Computed values

Task: estimate the r2SCAN+rVV10 result for orthorhombic antipolar ZrO$_2$ (space group No. 61, Pbca) containing germanium on 3.12% and tin on 3.12% of its cation sites (0 GPa, Zr$_{30}$GeSnO$_{64}$ quasirandom supercell, single configuration).
Answer: effective coordination number of Ge 5.8, average bond length l$_{av}$ of Ge 1.955 Å, effective coordination number of Zr 6.8, average bond length l$_{av}$ of Zr 2.148 Å, effective coordination number of Sn 6.8 and average bond length l$_{av}$ of Sn 2.124 Å